Simulation summary

Within r²SCAN+rVV10 and r²SCAN, CsErS$_{2}$ in P6$_{3}$/mmc, no. 194 is found to have a frequency of the strongest IR mode of 178 cm-1, an integrated molar absorption coefficient of the strongest IR band of 1063 km/mol, a total integrated IR intensity of 1393 km/mol and a maximum polar-mode LO frequency ω$_{LO}$ of 297 cm-1.
Within r²SCAN+U, CeH₂CP₂O₆ in C2/m, #12 is found to have a frequency of the strongest IR mode of 1053 cm-1, an integrated molar absorption coefficient of the strongest IR band of 3058 km/mol, a total integrated IR intensity of 9555 km/mol and a maximum polar-mode LO frequency ω$_{LO}$ of 3081 cm-1.
Y$_{5}$AgSe$_{8}$ in F$\bar{4}$3m, no. 216 was studied in r²SCAN+rVV10 and r²SCAN, where its frequency of the strongest IR mode equals 215 cm-1, its integrated molar absorption coefficient of the strongest IR band equals 1339 km/mol, its total integrated IR intensity equals 3931 km/mol and its maximum polar-mode LO frequency ω$_{LO}$ equals 252 cm-1.
Within DFT (r2SCAN), Ba$_{4}$InNbO$_{8}$ in Cmmm, no. 65 is found to have a frequency of the strongest IR mode of 333 cm-1, an integrated molar absorption coefficient of the strongest IR band of 2943 km/mol, a total integrated IR intensity of 13696 km/mol and a maximum polar-mode LO frequency ω$_{LO}$ of 667 cm-1.
α-Ca$_{3}$Al$_{2}$N$_{4}$ was studied in DFT (r2SCAN), where its frequency of the strongest IR mode equals 603 cm-1, its integrated molar absorption coefficient of the strongest IR band equals 1173 km/mol, its total integrated IR intensity equals 9372 km/mol and its maximum polar-mode LO frequency ω$_{LO}$ equals 911 cm-1.
minrecordite CaZn(CO$_{3}$)$_{2}$ was studied in DFT (r2SCAN), where its frequency of the strongest IR mode equals 1410 cm-1, its integrated molar absorption coefficient of the strongest IR band equals 5996 km/mol, its total integrated IR intensity equals 7728 km/mol and its maximum polar-mode LO frequency ω$_{LO}$ equals 1568 cm-1.
Ag$_{2}$GeF$_{8}$ in C2/m, no. 12 was studied in r²SCAN+rVV10 and HSE06, where its frequency of the strongest IR mode equals 563 cm-1, its integrated molar absorption coefficient of the strongest IR band equals 761 km/mol, its total integrated IR intensity equals 2944 km/mol and its maximum polar-mode LO frequency ω$_{LO}$ equals 665 cm-1.
MgMnTi$_{2}$O$_{6}$ in R3, no. 146 was studied in r²SCAN+U and HSE06, where its frequency of the strongest IR mode equals 528 cm-1, its integrated molar absorption coefficient of the strongest IR band equals 2638 km/mol, its total integrated IR intensity equals 11582 km/mol and its maximum polar-mode LO frequency ω$_{LO}$ equals 791 cm-1.
YAgS$_{2}$ in P3m1, no. 156 was studied in DFT (r2SCAN), where its frequency of the strongest IR mode equals 192 cm-1, its integrated molar absorption coefficient of the strongest IR band equals 1126 km/mol, its total integrated IR intensity equals 1620 km/mol and its maximum polar-mode LO frequency ω$_{LO}$ equals 342 cm-1.
Within r²SCAN+rVV10 and r²SCAN, In2Te5 in I4/m is found to have a frequency of the strongest IR mode of 98 cm-1, an integrated molar absorption coefficient of the strongest IR band of 958 km/mol, a total integrated IR intensity of 1615 km/mol and a maximum polar-mode LO frequency ω$_{LO}$ of 175 cm-1.
Within DFT (r2SCAN), ZnBeS$_{2}$ in I$\bar{4}$2d, no. 122 is found to have a frequency of the strongest IR mode of 535 cm-1, an integrated molar absorption coefficient of the strongest IR band of 851 km/mol, a total integrated IR intensity of 1787 km/mol and a maximum polar-mode LO frequency ω$_{LO}$ of 595 cm-1.
Within DFT (r2SCAN), PZT 20/80 in Cmm2, no. 35 is found to have a frequency of the strongest IR mode of 227 cm-1, an integrated molar absorption coefficient of the strongest IR band of 6586 km/mol, a total integrated IR intensity of 36629 km/mol and a maximum polar-mode LO frequency ω$_{LO}$ of 835 cm-1.